First-principles data

[rev-vdW-DF2//r²SCAN+rVV10] amorphous InGaZnO4 with 6.9 OH per nm², reaction O-H* + O-Zr(C5H5)(NMe2)2* → (O)2Zr(C5H5)(NMe2)* + HNMe2 (later ligand exchange; following O-H* + ZrCp(NMe2)3 → O-Zr(C5H5)(NMe2)2* + HNMe2; the grafted Zr is bonded to two O of the surface), 1.16 nm² cell (remark: not checked against measurements; may be largely strain; one patch of a glass that a learned potential made): E_rxn to fully separated products = 1.43 eV, E_rxn, adsorbed final state, no desorption = 0.25 eV, E_des (product) = 1.18 eV
[r²SCAN + transition-state theory with a kT/h prefactor] near-interface N dangling bond with two N-Si back bonds in a nitrided-SiO2/Si(110) stack, 0.3 Å into the amorphous SiO2 from interface 2, total charge +1, reaction: N-H → bare N + H in a nearby bond (remark: one path at one site in one model; a carrier stays in the bands, so the reacting atoms have another charge; not checked against measurements): log10 of the ZPE-corrected forward rate constant in s⁻¹ at 125 °C = -23.2, log10 of the ZPE-corrected forward rate constant in s⁻¹ at 400 °C = -8.2, log10 k_r (s⁻¹, ZPE-corrected, T = 125 °C) = 1.5, log10 k_r (s⁻¹, ZPE-corrected, T = 400 °C) = 6.4
[DFT-PBEsol] YRu2Si2 (space group No. 139), r2SCAN structure: areal ballistic conductance for transport normal to the (001) plane = 0.698 ×10¹⁵ S/m², areal ballistic conductance for transport normal to the (100) plane = 0.521 ×10¹⁵ S/m², areal ballistic conductance for transport normal to the (110) plane = 0.495 ×10¹⁵ S/m², areal ballistic conductance for transport normal to the (101) plane = 0.554 ×10¹⁵ S/m², areal ballistic conductance for transport normal to the (111) plane = 0.502 ×10¹⁵ S/m²
[DFT-HSE06] As_2O≡Ga• near Al2O3 on cation-terminated In0.5Ga0.5As(001), 0.5 Å into the In0.5Ga0.5As from interface 2, the lower cation-terminated (001) face of In0.5Ga0.5As against Al2O3, total charge +1, reaction: Ga-H + H on an anion → bare Ga + H2 (remark: one path at one site in one model; not checked against measurements): initial state (IS) energy with the zero set at the noninteracting neutral dangling bond, gas-phase H2 and In0.5Ga0.5As valence-band-edge hole = -1.71 eV, E_TS relative to isolated DB⁰ + H2(g) + h⁺ at the In0.5Ga0.5As VBM = -0.80 eV, FS energy vs. bare neutral DB, H2(g) and a hole at the In0.5Ga0.5As VB edge = -1.10 eV
[DFT-r2SCAN] amorphous In-Ga-Zn-O (In:Ga:Zn = 2:3:1), O atom (bonded to 1 In and 2 Ga; 3.52 Å from the defect) at an O vacancy holding two H (charge +2; as one H on metal and a hydroxyl; the missing O was bonded to 1 In and 2 Ga; nearest metals Ga at 2.0 Å, In at 2.0 Å, Ga at 2.5 Å, Zn at 3.5 Å and Ga at 3.5 Å) (remark: such values missed their lab check; a learned potential made the glass): oxygen-17 quadrupolar coupling C_Q = 3.53 MHz, asymmetry parameter of the nuclear quadrupole interaction = 0.45
[scalar-relativistic ωB97M-V] an isolated pair of neutral He and Nb atoms, lowest electronic state found, relative to the separate atoms (remark: not checked against measurements): interatomic potential at 0.7 Å = 74.09 eV, interatomic potential at 0.8 Å = 46.84 eV, interatomic potential at 0.9 Å = 30.40 eV, interatomic potential at 1 Å = 19.84 eV, interatomic potential at 1.1 Å = 12.83 eV, interatomic potential at 1.2 Å = 8.203 eV
[ωB97M-V//r²SCAN+rVV10] ZrF4 (β polymorph), (-111) surface, reaction Zr* + 4 F* + Hhfac(g) → Zr vacancy + ZrF3(hfac)(g) + HF(g) at a top Zr atom (originally bonded to 6 F), 1.80 nm² cell (remark: r2SCAN+rVV10 missed its lab check on which materials etch): overall energy of reaction per atom etched = 2.62 eV
[a collision-limit estimate on r²SCAN-D4//PBE0-D3(BJ)] gas-phase reaction [Sr(OMe)2]2 → 2 Sr(OMe)2 (remark: not checked against measurements): log10(k∞,max/s⁻¹) at 200 °C = -5.7, log10(k∞,max/s⁻¹) at 300 °C = -1.3, log10(k∞,max/s⁻¹) at 400 °C = 1.9